Simulation summary

1. aqueous reaction in which H2O2 combined with NH3 oxidizes the silicon–silicon bond of SiF3-SiH3 (a molecular model of silicon), +3 explicit H2O, [preassociated etchant] = 1 M, stepwise oxidation: r2SCAN-D4/SMD//B3LYP-D4 (remark: this method missed its lab check) ΔG(separated reactants → reactant complex) at 25 °C 25.1 kJ/mol, relative Gibbs energy of TS1 (Si-O formation, 25 °C, separated reactants taken as zero) 29.5 kJ/mol, Gibbs energy change from the separated reactants to the first intermediate (adduct) at 25 °C 19.2 kJ/mol, Gibbs free energy of the second intermediate (adduct) relative to the separated reactants at 25 °C -25.6 kJ/mol, TS3 Gibbs energy relative to the separated reactants at 25 °C (Si-O formation, Si-Si rupture, O-O rupture, H transfer) -30.3 kJ/mol, ΔG_PC relative to isolated reactants (T = 25 °C) -567.6 kJ/mol
2. non-crystalline Zr2Al2O7, reaction Al-O + H2 → Al-H + H-O of one molecule with one Al-O bond, once reacted, for a typical 1.73 Å bond whose attacked Al has 4 O neighbours and whose leaving O has 2 Al and 1 Zr neighbours at 117° and 130° to the bond: r2SCAN+rVV10 (remark: a learned potential made the glass; the attacked bond doesn't fully break) distance between the attacked Al and the leaving O 1.88 Å, distance between the attacked Al and the attacking H of the molecule 1.65 Å, d(H_attacking–H_transferred) 3.35 Å, separation between the departing oxygen and the hydrogen being transferred 0.98 Å
3. wurtzite AlN in P6_3mc, C atom occupying a N lattice site complexed with a C atom occupying a N lattice site, Cs-symmetric defect, net charge +3: HSE06 at r2SCAN's lattice C-C bond distance at the defect site 1.335 Å
4. A-type La2O3, F atom occupying an O lattice site complexed with a Ge atom occupying a La lattice site, charge -1, spin 1/2, on the O site with 4 La at a mean 2.39 Å, about C1 symmetry, nucleus: O with 1 Ge at 1.93 Å and 3 La at 2.37 to 2.56 Å, 1.93 Å from the atom with the most spin: r2SCAN on HSE06 geometries (remark: this charge is never the stable one) ¹⁷O nuclear quadrupole coupling e²Qq/h -2.68 MHz, local spin population from Voronoi analysis 0.075 electrons
5. polar orthorhombic (Pca21) Hf0.5Zr0.5O2 with Sn on 6.25% of the cation sites, (001) film at -2% biaxial strain, one quasi-random Hf15Zr15Sn2O64 cell, uniform polarization reversal with oxygen crossing the cation planes, through Pbcm: DFT-LDA (remark: not checked against measurements) energy of the polarization-reversed state with respect to the starting state, for a fixed dopant arrangement 0.5 meV per formula unit, ferroelectric polarization P_s along c, half of the total reversal 2P_s 67.3 μC/cm²
6. wurtzite AlN with Be on 25% of the cation sites and Ge on 25% of the cation sites, stress-free, one quasi-random Al24Be12Ge12N48 cell, lowest unconstrained path found for polarization reversal in 48 formula units: r2SCAN+rVV10 (remark: not checked against measurements) barrier height for polarization switching 91.6 meV per formula unit
7. the aqueous cleavage of the Si-O bond of SiH2(GeH3)-OH (a cluster model of SiGe) by HF2⁻, 3 further explicit waters, etchant at 1 mol/L, associative path: DLPNO-CCSD(T)/CBS//B3LYP-D4 plus ωB97M-V/SMD solvation (remark: this method missed its lab check) ΔG(separated reactants → reactant complex) at 25 °C 24.1 kJ/mol, Gibbs energy change from the separated reactants to the first intermediate (adduct) at 25 °C 34.8 kJ/mol, free energy of the second transition state (2 hydrogen transfers) with respect to the isolated reactants at 25 °C 50.3 kJ/mol, Gibbs free energy of the second intermediate (adduct) relative to the separated reactants at 25 °C 20.9 kJ/mol, ΔG_PC relative to isolated reactants (T = 25 °C) -5.9 kJ/mol
8. Zn/Zr co-substituted AlN in the layered hexagonal phase, kept flat, with cation-site fractions of 8.33% and 8.33%, respectively, ε_xx = ε_yy = -2% referred to the wurtzite phase's (0001) plane, one SQS realization, Al40Zn4Zr4N48: DFT (PBEsol) (remark: not checked against measurements) cell parameter a 3.108 Å, c-axis length 4.666 Å
9. InGaZnO4 in P2/m, vanadium (V, which isn't a vacancy) on Ga's site, Ga and Zn ordered in rows, charge 0, spin 1, about Cs symmetry, nucleus: Ga with 5 O at 1.87 to 2.17 Å, 3.32 Å from the atom with the most spin, mean of 2 alike: r2SCAN on HSE06 geometries C_Q(⁶⁹Ga) 9.50 MHz, local spin population from Voronoi analysis 0.002 electrons
10. Ca/Hf co-doped zinc-blende Al0.67Sc0.33N (4.17% Ca and 4.17% Hf, as fractions of cation sites), stress-free, Al28Sc16Hf2Ca2N48 SQS supercell, one configuration: r2SCAN+rVV10 average Bader charge of Al 2.48 e, average Bader charge of Sc 1.86 e, average Bader charge of Ca 1.42 e, average Bader charge of Hf 2.29 e, average Bader charge of N -2.22 e
11. clean (100) surface of tungsten, one impact of a neutral 8 eV He atom, normal impact, in-plane distance from the aim point 1.87 Å for outermost-layer W and 0.60 Å for W at depth 1.5 Å, sample at 0 K, depths referenced to the topmost host atom, negative outward: r2SCAN molecular dynamics (remark: one trajectory, not a mean) projectile depth at 21.7 fs 0.38 Å, projectile depth at 27.3 fs 0.32 Å, projectile depth at 37.7 fs -0.44 Å, projectile depth at 45.8 fs -1.54 Å, projectile depth at 49.5 fs -2.12 Å, projectile depth at 56.5 fs -3.29 Å
12. CoCl2(10-14) with one added CoCl2 unit, reaction Co* + Cl* + H(Me2amd)(g) → Co(Me2amd)* + HCl(g) (Me2amd = N,N'-dimethylacetamidinate) at the added Co atom (originally bonded to 4 Cl), 1.49 nm² cell: HSE06-D3(BJ)//r2SCAN+rVV10 (remark: not checked against measurements; another spin state is close in energy) reaction energy of the ligand's uptake -0.30 eV
13. Fe_i close to the Si(001)–Si4O5N2 boundary, 0.2 Å into the Si from interface 2, bonded to 1 N + 4 Si at charge +2, bonded to 1 N + 5 Si at charge -1: HSE06 hybrid DFT (remark: one site in one model) total spin magnetization in charge state -1 3 μ_B, distance from the Fe atom to its nearest bonded neighbor, N, in the -1 charge state 2.186 Å, IAO partial charge on Fe (charge state -1) 0.55 e, maximum Hirshfeld spin moment on a single atom (Fe), charge state -1 2.47 μ_B
14. amorphous Ga-Zn oxide (Ga:Zn = 1:2), O atom (neighbours Ga at 1.83 Å (which has 4 O), Ga at 1.99 Å (5 O), Zn at 2.05 Å (4 O), Zn at 2.43 Å (5 O)), defect-free, quenched sample 6, 1 eV broadening, energy scale calibrated to ZnO's measured peak: r2SCAN with half a core hole (remark: not checked against measurements; a learned potential made the glass) O K-edge σ_abs at peak 1 of 2 1.15 Mb, O K-edge XANES peak height (absolute cross section, 2nd of 2 peaks) 0.75 Mb
15. MeOH adsorbed on fluorinated MgO(111), with 13.1 bridging F per nm², coverage 1.09 × 10¹⁴ cm⁻², molecular state: r2SCAN+rVV10 slab deformation energy 0.03 eV, deformation energy of the adsorbate 0.00 eV, interaction energy between the distorted adsorbate and distorted surface -0.25 eV, nonlocal dispersion component of E_ads -0.13 eV, zero-point vibrational energy difference upon adsorption 0.03 eV, harmonic wavenumber of the highest-frequency adsorbate mode 3818 cm^-1
16. gas-phase insertion Mo((CH3)3CN)2Cl2 + SiCl2 → Mo((CH3)3CN)2(SiCl3)Cl: ωB97X-D3(BJ) Hirshfeld (stockholder) charge of molybdenum in the product 0.59 e, Hirshfeld (stockholder) charge of silicon in the product 0.20 e
17. Si nitride Si-N bond cleavage by HF2⁻ (SiF3-NHSiF3 cluster, aqueous phase), extra explicit waters: 3, etchant: 1 M, mechanism: associative: LC-ωPBE-D3(BJ)/SMD//B3LYP-D4 (remark: this method missed its lab check; a structure keeps a stray imaginary mode) relative Gibbs energy of intermediate 4 (adduct, 25 °C, separated reactants taken as zero) -47.9 kJ/mol
18. Al7BN8 in Cm, interstitial Ar atom, ordered alloy, under the most favorable growth conditions for the defect, Δμ_Ar = 0 eV relative to the elemental phase: r2SCAN with HSE06 band edges (remark: a lower state may be missing; an unsure finite-size correction; not checked against measurements) charge-state +4 formation energy (E_F at the VB maximum) 1.84 eV
19. amorphous In-Ga-Zn oxide (In:Ga:Zn = 10:1:1), O atom (neighbours Zn at 1.88 Å (which has 4 O), In at 2.08 Å (6 O), Zn at 2.11 Å (5 O), In at 2.40 Å (6 O); 2.57 Å from the defect) at interstitial H (charge -1; as H on metal; nearest metals Zn at 1.8 Å, In at 1.9 Å, In at 2.9 Å, In at 3.3 Å and In at 3.4 Å): r2SCAN ΔSCF (remark: not checked against measurements; a learned potential made the glass; the structure isn't a minimum in HSE06; usually not the lowest form at this charge; without the cell's charged background, about 0.2 eV higher per unit of positive charge) ΔE_B(O 1s) with respect to the pristine-film O average -0.62 eV
20. amorphous mixed oxide of indium, gallium and zinc in the atomic proportions 1:3:6, O atom (bonded to 4 Zn at 2.02 to 2.06 Å), defect-free, melt-quenched sample 8: HSE06 on r2SCAN geometries (remark: such values missed their lab check; a learned potential made the glass) ¹⁷O NMR quadrupolar coupling parameter C_Q -1.53 MHz
21. hydrogen-passivated Si0.5Ge0.5(100)-2×1 surface with a single H bonded to every dimer atom, etch step (*Si)Ge(OH)3 + H2O(g) → *SiH + Ge(OH)4(g) (H2O breaking the last Ge-Si back bond; once the site has reacted with 2 H2O), Ge center with bond distances of 1.78, 1.79 and 1.80 Å to O and 2.39 Å to Si before reaction, 2.39 Å bond cleaved, 1.22 nm² simulation cell: r2SCAN+rVV10 (remark: this method missed its lab check on barriers; a lower path may exist; may include the relief of strain in an etched pit; one random arrangement of the alloy) ΔE‡_rev (adsorbed products → TS) 1.95 eV
22. amorphous mixed oxide of indium, gallium and zinc in the atomic proportions 2:1:3, O atom (bonded to 4 In; 2.66 Å from the defect) at an O vacancy holding one H (charge -1; as H on metal; the missing O was bonded to 1 In, 1 Ga and 1 Zn; nearest metals Zn at 1.7 Å, Ga at 1.7 Å, In at 2.3 Å, In at 2.8 Å and Zn at 3.2 Å): r2SCAN meta-GGA (remark: such values missed their lab check; a learned potential made the glass; it may ionize in a larger cell; metals trap two of the electrons, and in HSE06 such forms are almost never as stable as charge +1) ¹⁷O NMR quadrupolar coupling parameter C_Q -2.52 MHz, electric field gradient asymmetry parameter 0.70
23. V_O complex with 2 N replacing 2 neighboring O, near the a-SiO2/a-InGaZnO4 interface, 1.3 angstroms inside the InGaZnO4 (amorphous) from interface 1: HSE06 hybrid DFT (remark: one site in one model; the defect moves or rebonds away from this site; this method missed its lab check) isotropic hyperfine coupling constant A_iso of the 14N nucleus with the most spin density, charge state +5 49.3 MHz
24. monoclinic HfO2 in P21/c, Ti on Hf's site next to interstitial Li, charge +1: r2SCAN meta-GGA (remark: such values missed their lab check) initial-state O 1s BE shift vs. pristine bulk (one atom at 2.8 Å from the defect center, highest-valued of 3 distinct environments there) 0.75 eV, initial-state O 1s BE shift vs. pristine bulk (one atom, 2.9 Å from defect center) 0.28 eV, initial-state O 1s BE shift vs. pristine bulk (one atom, 3.0 Å from defect center) 0.44 eV, initial-state O 1s BE shift vs. pristine bulk (one atom, 3.6 Å from defect center) 0.17 eV, initial-state O 1s BE shift vs. pristine bulk (one atom, 4.2 Å from defect center) 0.31 eV
25. non-crystalline CaMgSi2O6, reaction Ca-O + H2 → Ca-H + H-O of one molecule with one Ca-O bond, one 2.31 Å bond, chosen for its low-lying saddle point, between the attacked Ca (bonded to 6 O) and the leaving O (bonded to 1 Si and 2 Ca, at 108° and 132° to the bond): r2SCAN+rVV10 (remark: this method missed its lab check on reaction energies; a learned potential made the glass; other bonds change too; the search is unsure in glasses with a metal; the attacked bond doesn't fully break) reaction free energy ΔG (T = 25 °C, p = 1 bar for each gas) 1.31 eV, reaction free energy ΔG (T = 400 °C, p = 1 bar for each gas) 1.82 eV, reaction free energy ΔG (T = 900 °C, p = 1 bar for each gas) 2.51 eV
26. TiSi in Pnma, Pt migration by the interstitial mechanism, axes b < c < a: RPBE on r2SCAN geometries (remark: not checked against measurements) migration energy along [010] 1.70 eV, migration energy for three-dimensional diffusion 1.87 eV, solution energy at the highest saddle point, relative to bulk Pt 4.38 eV, ΔE (true interstitial − most stable form, on a host atom's site) 0.08 eV, E_m for the direct interstitial mechanism, solute never residing on a host site 1.62 eV
27. barium-doped Hf0.5Zr0.5O2, monoclinic P21/c polymorph, 3.12% cation-site substitution, 1.56% of O sites vacant as compensation, epitaxially strained to the (111) plane of the polar phase at 0% biaxial strain, in its own lowest-energy orientation, single Zr16Hf15BaO63 SQS: DFT (PBEsol) (remark: not checked against measurements; the monoclinic phase is strongly distorted) ΔE relative to the polar Pca2_1 film 56.6 meV per formula unit
28. ordered Hf0.5Zr0.5O2 in Pc, Zn atom occupying a Hf lattice site, spin-polarized, total moment 1 μB at charge state -1 and 0 μB at charge state -2: HISS (remark: one charge is never the lowest (negative U); such barriers missed their lab check, and real ones can be far lower) ΔE_b for electron capture, q = -1 (classical, from potential energy curves along the configuration coordinate) 2.18 eV, nonradiative electron capture barrier in the Marcus approximation, charge state -1 before capture 1.90 eV
29. (0001) surface of β-Si3N4 bearing 6.0 NH2 and 6.0 NH per square nanometer, band of the antisymmetric N-C stretch of CH3 bonded to N (2 modes per cell) at the reacting site after the step N-H* + Hf(NMe2)4 → N-Hf(NMe2)3* + HNMe2, lateral cell size 1.5 nm²: rev-vdW-DF2 (remark: such values missed their lab check in r2SCAN+rVV10; the product may have lower forms) harmonic vibrational frequency (intensity-weighted average) 1144 cm^-1
30. gas-phase addition of HF to OsO4 to form OsO3(OH)F: transition-state theory with Eckart tunneling on ωB97M-V//ωB97X-D3(BJ) (remark: not checked against measurements; may be far slower at low pressure) log₁₀ of the rate coefficient in cm³ molecule⁻¹ s⁻¹ at 100 °C in the high-pressure limit -24.7, log₁₀ of the rate coefficient in cm³ molecule⁻¹ s⁻¹ at 200 °C in the high-pressure limit -22.2, log₁₀ of the rate coefficient in cm³ molecule⁻¹ s⁻¹ at 300 °C in the high-pressure limit -20.4, log₁₀ of the rate coefficient in cm³ molecule⁻¹ s⁻¹ at 400 °C in the high-pressure limit -19.2
31. Sr/Sn co-substituted wurtzite AlN with cation-site fractions of 8.33% Sr and 8.33% Sn, unstressed, one Al40Sr4Sn4N48 SQS, uniform polarity inversion across the flat-layer hexagonal state: r2SCAN+rVV10 average displacement of the anions with respect to the cations 1.210 Å, effective anion charge averaged over the switching path -2.98 e
32. alpha-Al2O3 in R-3c, Mn on Al's site, net spin 4 μB at charge 0 and 5 μB at charge -1: DD-r2SCAN (remark: such barriers missed their lab check, and real ones can be far lower) ΔE_b for electron capture, q = 0 (classical, from potential energy curves along the configuration coordinate) 2.23 eV, nonradiative electron capture barrier in the Marcus approximation, charge state 0 before capture 2.14 eV, Marcus barrier for hole capture in charge state -1 1.14 eV